Calculated properties

When gaseous AsOF (name: fluorooxoarsenic) is calculated with ωB97M-V//ωB97X-D3(BJ), the change in the cation's energy on relaxing from the neutral's geometry is -0.37 eV and the change in the anion's energy on relaxing from the neutral's geometry is -0.23 eV.
When cobalt on a lattice site (CoSi) in diamond cubic Si [Fd3̄m] (most stable geometry for each charge state) is calculated with HSE06, the transition level above valence band (0/-1) is 0.56 eV, the pressure coefficient of the transition level's height above the valence band (0/-1) is 4 meV/GPa and the pressure coefficient of the transition level's depth below the conduction band (0/-1) is -22 meV/GPa. Experiment gives Si (Fd-3m) a defect level above the valence band of 0.39 eV (for Co, acceptor).
When Cu substituting for Ir at the Σ5 (310)[001] symmetric tilt grain boundary in IrAl with the CsCl structure (1 solute atom per 0.85 nm²) is calculated with PBEsol (remark: not checked against measurements), the Rice-Wang change in the work of separation per solute atom (negative if embrittling) (solute left where the cleavage finds it) is -0.16 eV.
We ran DD-RSH-CAM on aluminum in an interstitial position (Alᵢ) in FeSi-type RuSi (remark: an unsure finite-size correction; a lower state may be missing; spin-orbit coupling matters here, and is left out; a charge may not be stable; this method missed its lab check) and found that its transition level above valence band (+3/+2) is 0.12 eV and its transition level below conduction band (+3/+2) is 0.34 eV.
We ran r2SCAN+rVV10 on an Al atom (bonded to O and 2 C, and to O of the surface) of intact adsorbed AlMe2(OiPr) on α-quartz SiO2(0001) with 9.7 geminal silanols per nm² (coverage 0.70 per nm²) and found that its bond length Al-O is 1.78 Å, its shortest bond length Al-C is 1.95 Å, its longest bond length Al-C is 1.96 Å, its bond length Al-O (to the surface) is 1.95 Å and its height above the adsorbate-free surface's top heavy atom is 1.8 Å.
We ran PBEsol on ferroelectric orthorhombic (Pca2_1) Hf₀.₅Zr₀.₅O₂ with 3.12% uncompensated oxygen vacancies (per O site) (film orientation (111), biaxial strain +2%, alloy model: one Hf₁₆Zr₁₆O₆₂ SQS, domain state: single, tensor axes: 1 = long axis, 3 = P direction from the fluorite reference) (remark: not checked against measurements) and found that its piezoelectric constant d33,f of a clamped film (along its normal) is -1.44 pm/V.
When the gas-phase dissociation InMe2(CH2tBu) → InMe2 + CH2tBu is calculated with B2GP-PLYP-D3(BJ)//ωB97X-D3(BJ) (remark: not checked against measurements), the bond dissociation energy at 0 K is 2.59 eV.
We ran PBE0-D3(BJ) on gaseous Y(SH)3 and found that its dipole moment is 0.01 D, its HOMO energy is -7.59 eV, its theoretical HOMO-LUMO gap is 5.20 eV, its zero-point energy is 65.8 kJ/mol, its standard entropy at 298 K is 389 J/(mol K) and its harmonic wavenumber of the strongest infrared band is 340 cm-1.
When ZnO (space group P63mc) doped with 1.2×10²¹ cm⁻³ S (2.78% of the O sublattice) (neutral dopants in a periodic supercell, undoped r2SCAN lattice parameters, without SOC) is calculated with TASK on r2SCAN geometries (remark: not checked against measurements), the number of free carriers per dopant in the host's bands is 0.00.
We ran PBEsol ΔSCF on r2SCAN+rVV10 geometries on an O atom (in CO; bonded to C, and to Ti of the surface) of reacted CoCp(CO)2 (split into C5H5Co (on Si and Ti), CO (on Ti) and CO (on Si and Ti)) on clean C54 TiSi₂(001) surface (surface coverage 0.64 nm⁻²) (remark: its lab check passed, but had no case like this; the thin slab distorts; the surface is metastable, as it has a lower form; other products may be lower) and found that its core-level O 1s binding energy (from the Fermi level, calibrated to one measured line) is 530.76 eV.
When an In atom (bonded to 4 O and 1 H; to 6 O without the defect; 1.80 Å from the defect) at interstitial H (charge -1; as H on metal; nearest metals Zn at 1.7 Å, In at 1.8 Å, In at 2.8 Å, Ga at 3.3 Å and Zn at 3.5 Å) in a-InGaZnO₄ (cooling rate 3 K/ps) is calculated with r2SCAN (remark: such values missed their lab check, which had only other elements; a learned potential made the glass; usually not the lowest form at this charge), the quadrupole coupling C_Q of ¹¹⁵In is 133 MHz and the field-gradient asymmetry η is 0.35.
When gaseous WO(CH3O)F3 is calculated with ωB97X-D3(BJ), the dipole moment is 4.03 D.